Q: What does harmonic transition-state theory on r2SCAN+rVV10//rev-vdW-DF2 give for splitting of Mo(CO)₂(NO)* into co-products Mo(CO)(NO)* and CO* on the (111) face of molybdenum (remark: the same calculation in rev-vdW-DF2 missed its lab check on barriers; further bonds break past the saddle)?
A: The log10 of the forward rate constant in s⁻¹ at 200 °C is 11.9, the log10 of the forward rate constant in s⁻¹ at 300 °C is 12.1, the log10 of the forward rate constant in s⁻¹ at 400 °C is 12.2 and the log10 of the reverse rate constant in s⁻¹ at 300 °C, per site at unit coverages is 11.6.